DFT results

Calculations on beta-zirconium monosilicide (space group Cmcm) (ε<sub>biax</sub> = -2.25% in the (010) plane, all other strains zero) with MACE-MPA-0 (machine-learned potential) yield a strain energy per atom of 24.76 meV per atom and a mean in-plane normal stress in the tension-positive convention of -10.80 GPa. Calculations on orthorhombic TaTlS<sub>3</sub> (space group Pnma) (+2.25% strain applied along the [100] axis) with PET-OMat-S (machine-learned potential) yield a strain energy per atom of 0.761 meV per atom and a tension-positive uniaxial stress of 0.403 GPa. With LDA, we obtain for monoclinic SnSi<sub>5</sub> (space group C2/m) (+1.5% (100) biaxial strain) a strain energy per atom of 5.406 meV per atom and a mean in-plane normal stress in the tension-positive convention of 2.620 GPa. With GFN1-xTB (tight binding), we obtain for rutile TiO2 (space group P42/mnm) (+1% biaxial strain in the (001) plane) a strain energy per atom of 1.310 meV per atom and a mean in-plane normal stress in the tension-positive convention of 2.252 GPa. Calculations on orthorhombic SnPb<sub>2</sub>S<sub>2</sub>Se (space group Imm2) (+2% strain applied along the [100] axis) with LDA yield a strain energy per atom of 2.141 meV per atom and a tension-positive uniaxial stress of 1.386 GPa. With PET-MAD-S 1.6+D3(BJ) (machine-learned potential), we obtain for monoclinic hafnium tetrachloride (space group P2/c) (-2% strain applied along the [001] axis) a strain energy per atom of 1.339 meV per atom and a tension-positive uniaxial stress of -0.770 GPa. Calculations on a two-dimensional structure of ordered Hf<sub>0.8</sub>Ti<sub>0.2</sub>Se<sub>2</sub> (-1% equibiaxial in-plane strain) with r²SCAN yield a strain energy per atom of 2.540 meV per atom and an average in-plane stress σ<sub>2D</sub> (+ tensile, − compressive) of -0.957 N/m. With PBEsol, we obtain for a two-dimensional structure of ordered W<sub>0.5</sub>Mo<sub>0.5</sub>STe (+1% equibiaxial in-plane strain) a strain energy per atom of 2.804 meV per atom and an average in-plane stress σ<sub>2D</sub> (+ tensile, − compressive) of 1.432 N/m.